Calculated properties

crystal; functional; remark; result
amorphous Si65B35 oxynitride with 42% N; r2SCAN+rVV10; a learned potential made the glass; "density ρ 2.296 g/cm^3; Young's modulus 98.6 GPa; mean coordination of the cations 3.58; average distance between bonded atoms 1.603 Å; E_form -1.95 eV atom⁻¹"
amorphous As40Te34Se26; r2SCAN+rVV10; a learned potential made the glass; "density ρ 4.994 g/cm^3; Young's modulus 16.3 GPa; mean coordination number ⟨r⟩ 2.45; average distance between bonded atoms 2.560 Å; E_form 0.0505 eV atom⁻¹"
amorphous Sb21Ge18Se61; r2SCAN+rVV10; a learned potential made the glass; "density ρ 4.768 g/cm^3; Young's modulus 18.4 GPa; mean coordination number ⟨r⟩ 2.60; average distance between bonded atoms 2.515 Å; E_form -0.195 eV atom⁻¹"
amorphous Sb10Se54Te36; r2SCAN+rVV10; a learned potential made the glass; "density ρ 5.198 g/cm^3; Young's modulus 18.1 GPa; average distance between bonded atoms 2.628 Å; E_form 0.0401 eV atom⁻¹"
melt-quenched amorphous Si0.68La0.26B0.06O0.83N0.68; r2SCAN+rVV10; a learned potential made the glass; "density ρ 3.849 g/cm^3; Young's modulus 101 GPa; mean coordination of the cations 4.66; average distance between bonded atoms 2.014 Å; E_form -2.27 eV atom⁻¹"
a-Co55Fe29Ta16; DFT (r2SCAN); a learned potential made the glass; "density ρ 10.47 g/cm^3; mean coordination number ⟨r⟩ 12.7; average distance between bonded atoms 2.613 Å; E_form 0.0559 eV atom⁻¹"
melt-quenched amorphous Ga2O3-SnO2-In2O3 (29.5 mol% Ga2O3 and 22 mol% In2O3, balance SnO2); r2SCAN+rVV10; a learned potential made the glass; "density ρ 6.228 g/cm^3; Young's modulus 121 GPa; mean coordination of the cations 5.34; average distance between bonded atoms 2.035 Å; E_form -1.86 eV atom⁻¹"
amorphous Al48Hf34Zr18 oxide; r2SCAN+rVV10; a learned potential made the glass; "density ρ 6.071 g/cm^3; Young's modulus 153 GPa; mean coordination of the cations 5.60; average distance between bonded atoms 1.998 Å; E_form -3.48 eV atom⁻¹"
melt-quenched amorphous Te49.2As40Se10.8; a learned potential; -; "density ρ 5.219 g/cm^3; atomic density 31.03 atoms/nm³; average coordination 2.517"
amorphous Mg39Hf38Al23 oxide; r2SCAN+rVV10; a learned potential made the glass; "density ρ 6.126 g/cm^3; Young's modulus 138 GPa; mean coordination of the cations 5.31; average distance between bonded atoms 2.014 Å; E_form -3.34 eV atom⁻¹"
melt-quenched amorphous Al2O3-Ta2O5-La2O3-SiO2 (molar ratio 50.5:23.4:13.1:13.1); r2SCAN+rVV10; a learned potential made the glass; "density ρ 5.053 g/cm^3; Young's modulus 109 GPa; mean coordination of the cations 5.13; average distance between bonded atoms 1.983 Å; E_form -3.24 eV atom⁻¹"
amorphous Ba37Ti31Hf19Si13 oxide; r2SCAN+rVV10; a learned potential made the glass; "density ρ 5.215 g/cm^3; Young's modulus 66.6 GPa; mean coordination of the cations 6.05; average distance between bonded atoms 2.335 Å; E_form -3.39 eV atom⁻¹"
amorphous Si57B30Mg13 oxide; r2SCAN+rVV10; a learned potential made the glass; "density ρ 2.184 g/cm^3; Young's modulus 53.1 GPa; mean coordination of the cations 3.78; average distance between bonded atoms 1.625 Å; E_form -2.82 eV atom⁻¹"
amorphous Hf83Ta17 oxide; r2SCAN+rVV10; a learned potential made the glass; "density ρ 9.177 g/cm^3; Young's modulus 139 GPa; mean coordination of the cations 6.30; average distance between bonded atoms 2.083 Å; E_form -3.59 eV atom⁻¹"
melt-quenched amorphous SiO2-Al2O3-La2O3 (molar ratio 82.4:14.1:3.5); a learned potential; -; "density ρ 2.562 g/cm^3; atomic density 68.65 atoms/nm³; average cation CN 4.208"
melt-quenched amorphous In2O3-SiO2-SnO2-WO3 (molar ratio 50.4:21.1:18:10.5); r2SCAN+rVV10; a learned potential made the glass; "density ρ 6.224 g/cm^3; Young's modulus 101 GPa; mean coordination of the cations 5.45; average distance between bonded atoms 2.071 Å; E_form -2.01 eV atom⁻¹"
melt-quenched amorphous In0.76Sn0.24O1.62; r2SCAN+rVV10; a learned potential made the glass; "density ρ 6.779 g/cm^3; Young's modulus 106 GPa; mean coordination of the cations 5.66; average distance between bonded atoms 2.135 Å; E_form -1.77 eV atom⁻¹"
melt-quenched amorphous HfO2-Ta2O5-ZrO2 (molar ratio 79.6:7.5:12.9); r2SCAN+rVV10; a learned potential made the glass; "density ρ 8.944 g/cm^3; Young's modulus 148 GPa; mean coordination of the cations 6.48; average distance between bonded atoms 2.097 Å; E_form -3.62 eV atom⁻¹"
melt-quenched amorphous Te58Ge24Sb18; r2SCAN+rVV10; a learned potential made the glass; "density ρ 5.637 g/cm^3; Young's modulus 22.2 GPa; mean coordination number ⟨r⟩ 2.77; average distance between bonded atoms 2.799 Å; E_form 0.0342 eV atom⁻¹"
amorphous Si58B28Zr14 oxynitride with 7% N; r2SCAN+rVV10; a learned potential made the glass; "density ρ 2.662 g/cm^3; Young's modulus 66.6 GPa; mean coordination of the cations 3.93; average distance between bonded atoms 1.658 Å; E_form -2.79 eV atom⁻¹"
melt-quenched amorphous Ge30Te70; a learned potential; -; "density ρ 5.301 g/cm^3; atomic density 28.73 atoms/nm³; average coordination 2.718"
melt-quenched amorphous Al0.75B0.25O0.77N0.49; r2SCAN+rVV10; a learned potential made the glass; "density ρ 2.821 g/cm^3; Young's modulus 155 GPa; mean coordination of the cations 3.93; average distance between bonded atoms 1.762 Å; E_form -2.27 eV atom⁻¹"
amorphous Hf36Ti33Al31 oxide; r2SCAN+rVV10; a learned potential made the glass; "density ρ 5.933 g/cm^3; Young's modulus 128 GPa; mean coordination of the cations 5.58; average distance between bonded atoms 1.975 Å; E_form -3.43 eV atom⁻¹"
melt-quenched amorphous ZrO2-TiO2-TeO2 (38 mol% ZrO2 and 9 mol% TiO2, balance TeO2); r2SCAN+rVV10; a learned potential made the glass; "density ρ 5.214 g/cm^3; Young's modulus 67.4 GPa; mean coordination of the cations 4.93; average distance between bonded atoms 2.033 Å; E_form -2.26 eV atom⁻¹"